{"compound": "Ni₂Mn₃O₈ (nickel manganese oxide)", "space_group": "C2/m", "method": "r2SCAN+U", "theoretical energy band gap [eV]": 1.83}
{"compound": "Na₆NiO₄ (sodium nickel oxide)", "space_group": "Cc", "method": "HSE", "theoretical energy band gap [eV]": 2.29}
{"compound": "SnWO₄ (tin tungsten oxide)", "space_group": "Pnna", "experiment": "band gap = 1.7 eV (α, approximate)", "method": "HSE", "theoretical energy band gap [eV]": 2.11}
{"compound": "Zr3CoNi2Al3", "space_group": "P-62m", "method": "r²SCAN", "theoretical energy band gap [eV]": 0.00}